## Hf5In2B8 (Immm, #71)
r²SCAN results
degree of elongation of the equilibrium particle shape: 1.06
flatness of the equilibrium crystal habit: 6.7
area fraction of the dominant facet family in the Wulff shape: 77 %
mean surface energy of the equilibrium morphology: 0.79 J m-2
energy of formation of a 5 nm nanocrystal: -0.681 eV atom⁻¹
sphericity of the equilibrium crystal shape: 0.54

## 4H-NbSe2
r2SCAN+rVV10 results
degree of elongation of the equilibrium particle shape: 1
flatness of the equilibrium crystal habit: 4.64
area fraction of the dominant facet family in the Wulff shape: 56 %
mean surface energy of the equilibrium morphology: 0.41 J m-2
energy of formation of a 5 nm nanocrystal: -0.902 eV atom⁻¹

## Ni3SiH (P4/mbm, #127)
r²SCAN results
remark: with most of the surface rearranged
degree of elongation of the equilibrium particle shape: 1.02
flatness of the equilibrium crystal habit: 1
mean surface energy of the equilibrium morphology: 1.59 J m-2
energy of formation of a 5 nm nanocrystal: -0.198 eV atom⁻¹
sphericity of the equilibrium crystal shape: 0.95

## Li4Sn (R-3m)
r2SCAN+rVV10 results
degree of elongation of the equilibrium particle shape: 1.11
flatness of the equilibrium crystal habit: 1
area fraction of the dominant facet family in the Wulff shape: 44 %
mean surface energy of the equilibrium morphology: 0.57 J m-2
energy of formation of a 5 nm nanocrystal: -0.300 eV atom⁻¹
sphericity of the equilibrium crystal shape: 0.92

## La9C56 (C2/m, #12)
r2SCAN+rVV10 results
degree of elongation of the equilibrium particle shape: 1.06
flatness of the equilibrium crystal habit: 2.68
area fraction of the dominant facet family in the Wulff shape: 34 %
mean surface energy of the equilibrium morphology: 1.52 J m-2
energy of formation of a 5 nm nanocrystal: 0.012 eV atom⁻¹
sphericity of the equilibrium crystal shape: 0.79

## β-Sn (I41/amd, #141)
r2SCAN+rVV10 results
degree of elongation of the equilibrium particle shape: 1
flatness of the equilibrium crystal habit: 1.09
mean surface energy of the equilibrium morphology: 0.67 J m-2
energy of formation of a 5 nm nanocrystal: 0.211 eV atom⁻¹
sphericity of the equilibrium crystal shape: 0.98
experimental value: mean surface energy 0.685 J/m² (at the melting point)

## Ba13B66 (Amm2, #38)
r2SCAN+rVV10 results
degree of elongation of the equilibrium particle shape: 1.01
flatness of the equilibrium crystal habit: 8.11
area fraction of the dominant facet family in the Wulff shape: 82 %
mean surface energy of the equilibrium morphology: 0.62 J m-2
sphericity of the equilibrium crystal shape: 0.49

## PbZn11S12 (C2, #5)
r2SCAN+rVV10 results
degree of elongation of the equilibrium particle shape: 1.02